We ran r2SCAN meta-GGA on HfNiBe4 (P-6m2) and found that its mass density is 7.09 g/cm3, its E$_{compound}$ − E$_{competing}$ phases is 10 meV/atom, its cohesive energy per atom is 4.71 eV per atom and its total density of states (TDOS) at E$_{F}$ is 0.31 per eV per atom.
We ran r2SCAN meta-GGA on Er2NiS (Cmcm) and found that its mass density is 8.88 g/cm3, its E$_{compound}$ − E$_{competing}$ phases is 9 meV/atom and its total density of states (TDOS) at E$_{F}$ is 0.62 per eV per atom.